Computed values

With DFT (PBE), we obtain for a 2D sheet of Al<sub>4</sub>TeSe<sub>2</sub>S (uniaxially strained in-plane by +4%, normal to a shortest lattice vector) a theoretical band gap E<sub>g</sub> of 1.36 eV.